Simulation summary

When the gas-phase reaction Co(hfac)3 → Co(hfac)2 + hfac (hfac: hexafluoroacetylacetonato) is calculated with ωB97M-V//PBE0-D3(BJ) (remark: not checked against measurements; the functionals disagree widely), the BDE at 298 K is 193.9 kJ/mol, the reaction Gibbs free energy at 298 K and 1 bar is 113 kJ/mol, the reaction Gibbs free energy at 500 K and 1 bar is 56 kJ/mol and the reaction Gibbs free energy at 700 K and 1 bar is 0.0 kJ/mol.

When the gas-phase reaction B(nPr)Cl2 → BCl2 + nPr is calculated with ωB97M-V//PBE0-D3(BJ) (remark: not checked against measurements), the BDE at 298 K is 439.4 kJ/mol, the reaction Gibbs free energy at 298 K and 1 bar is 383 kJ/mol, the reaction Gibbs free energy at 500 K and 1 bar is 344 kJ/mol and the reaction Gibbs free energy at 700 K and 1 bar is 304 kJ/mol.

When the gas-phase reaction Co(acac)(cod) → Co(cod) + acac (acac: acetylacetonato, cod: 1,5-cyclooctadiene) is calculated with ωB97M(2)//PBE0-D3(BJ) (remark: not checked against measurements; far from the other functionals; a ground state's spin is unsure), the BDE at 298 K is 372.5 kJ/mol.

When the gas-phase reaction ReCl(CO)5 → ReCl(CO)4 + CO is calculated with PBE0-D3(BJ) (remark: not checked against measurements), the BDE at 298 K is 128.9 kJ/mol and the reaction entropy ΔSr (298 K, 1 bar) is 159 J/(mol K).

When the gas-phase reaction La(dmae)3 → La(dmae)2 + dmae (dmae: 2-dimethylaminoethoxo) is calculated with ωB97M(2)//PBE0-D3(BJ) (remark: not checked against measurements; the functionals disagree widely), the BDE at 298 K is 518.1 kJ/mol.

When the gas-phase reaction Li(OH) → Li + OH is calculated with PBE0-D3(BJ) (remark: not checked against measurements), the BDE at 298 K is 403.4 kJ/mol and the reaction entropy ΔSr (298 K, 1 bar) is 112 J/(mol K).

We ran CCSD(T)//PBE0-D3(BJ) on the gas-phase reaction MnCp(CO)2(thf) → MnCp(CO)(thf) + CO (thf: tetrahydrofuran) (remark: a ground state's spin is unsure; the program warned about an electronic state) and found that its BDE at 298 K is 189.3 kJ/mol.

We ran ωB97M-V//PBE0-D3(BJ) on the gas-phase reaction GaEt3(CO) → GaEt3 + CO (remark: this method missed its lab check) and found that its BDE at 298 K is 17.8 kJ/mol, its reaction Gibbs free energy at 298 K and 1 bar is -20 kJ/mol, its reaction Gibbs free energy at 500 K and 1 bar is -48 kJ/mol and its reaction Gibbs free energy at 700 K and 1 bar is -76 kJ/mol.

We ran ωB97M-V//PBE0-D3(BJ) on the gas-phase reaction SiF3(OCH2CF3) → SiF3 + OCH2CF3 (remark: not checked against measurements) and found that its BDE at 298 K is 522.7 kJ/mol, its reaction Gibbs free energy at 298 K and 1 bar is 468 kJ/mol, its reaction Gibbs free energy at 500 K and 1 bar is 428 kJ/mol and its reaction Gibbs free energy at 700 K and 1 bar is 388 kJ/mol.

We ran ωB97M-V//PBE0-D3(BJ) on the gas-phase reaction B(NMe2)2 → B(NMe2) + NMe2 (remark: not checked against measurements) and found that its BDE at 298 K is 310.1 kJ/mol, its reaction Gibbs free energy at 298 K and 1 bar is 258 kJ/mol, its reaction Gibbs free energy at 500 K and 1 bar is 222 kJ/mol and its reaction Gibbs free energy at 700 K and 1 bar is 186 kJ/mol.

We ran ωB97M(2)//PBE0-D3(BJ) on the gas-phase reaction SnF4(NH2Me) → SnF4 + MeNH2 (remark: not checked against measurements) and found that its BDE at 298 K is 130.8 kJ/mol.

When the gas-phase reaction InCl2I → InClI + Cl is calculated with PBE0-D3(BJ) (remark: not checked against measurements), the BDE at 298 K is 348.1 kJ/mol and the reaction entropy ΔSr (298 K, 1 bar) is 139 J/(mol K).

We ran PBE0-D3(BJ) on the gas-phase reaction PMe2(vinyl) → PMe2 + vinyl (remark: not checked against measurements) and found that its BDE at 298 K is 338.0 kJ/mol and its reaction entropy ΔSr (298 K, 1 bar) is 178 J/(mol K).

When the gas-phase reaction Pd(MeCp)(allyl) → Pd(allyl) + MeCp is calculated with PBE0-D3(BJ) (remark: not checked against measurements), the BDE at 298 K is 297.0 kJ/mol and the reaction entropy ΔSr (298 K, 1 bar) is 208 J/(mol K).

We ran r2SCAN-D4//PBE0-D3(BJ) on the gas-phase reaction SiMe(NMe2)3 → SiMe(NMe2)2 + NMe2 (remark: not checked against measurements) and found that its BDE at 298 K is 369.1 kJ/mol.

When the gas-phase reaction SnH3Me → SnH2Me + H is calculated with r2SCAN-D4//PBE0-D3(BJ), the BDE at 298 K is 307.6 kJ/mol.